First-principles data

With rev-vdW-DF2, we obtain for CH3N(CH3)CH2C(CH3)O adsorbed on Al/Ni-terminated NiAl(110) precovered with 6.4 O per nm² (0.94 nm² cell) (remark: the surface itself rearranges; the layer rearranges into a higher form than its reference, and a lower one may exist; the search may have missed a lower arrangement of the layer) a nearest surface Ni distance from adsorbate C of 2.00 Å, a nearest surface Al distance from adsorbate O of 1.90 Å, a nearest surface Al distance from adsorbate N of 2.12 Å, a maximum C–C bond distance in the adsorbate of 1.54 Å, an intramolecular C–O bond length of the adsorbed species of 1.50 Å and a longest C–N bond in the adsorbed species of 1.50 Å.